Simulation summary

r2SCAN+rVV10 gives MoP₃S₂ (R3̄m) a formation energy from the elements of -0.5 eV/atom. HSE06 predicts that Rb₂Tl₈S₅ (C2/m) has a calculated E_g^dir of 1.52 eV. r²SCAN gives BaCu₂SnSe₄ (Ama2) a net spin moment of 0.0 μB per atom. r2SCAN+rVV10 gives LiV₂F₇ (Immm) a ρ_calc of 3.94 g/cm³, an E_compound − E_competing phases of 146 meV atom⁻¹ and a cohesion energy of 4.92 eV/atom.